DFT results

| compound | space group | functional | remark | Rb6ClBr5–Rb6IBr5 mixing energy (C2/m endmembers as reference) [meV/atom] |
|---|---|---|---|---|
| Rb12IClBr10 | C2/m | PBEsol+D3 | doubtful: it includes the strain energy of another functional's geometry | -0.424 |